Task: estimate the HSE06+D3 result for tetragonal Zn3P2S8 in P-4n2.
Answer: formation energy -0.57 eV atom⁻¹

Task: estimate the revPBE result for hexagonal Nd3Ni13B2 in P6/mmm (remark: in its own antiferromagnetic order; 4f moments left out).
Answer: net magnetic moment μ 0.00 μB/atom
Experiment gives Nd3Ni13B2 (phase not stated) a saturation moment per atom of 0.381 μB (4.2 K, at 9 T).